Simulation summary

Compound & Symmetry & Case & Functional & Limited electron density-of-states effective mass (HSE06) [m₀] \\
\hline
Ca2HfS4 & Pbam & carriers: electrons & derived from a calculation of masses (PBEsol's bands fitted to HSE06's, without spin-orbit coupling) & 0.78 \\
MgAlTe2Br & P3m1 & - & derived from a calculation of masses (PBEsol's bands fitted to HSE06's, with spin-orbit coupling) & 1.84 \\
ZrSeS & P-3m1 & - & derived from a calculation of masses (PBEsol's bands fitted to HSE06's, without spin-orbit coupling) & 1.88 \\